First-principles data

Compound  Space group  Case  Functional  Result
Pt7SnSb2  I4/mmm  (100) surface, 7.9 Å film  rev-vdW-DF2  theoretical band gap 0.00 eV
Na$_{2}$LiRhH$_{6}$  P-3m1  neutral Li self-interstitial, 60-atom cell, from the pure elements  SevenNet-l3i5+D3(BJ) (machine-learned potential)  formation energy -0.53 eV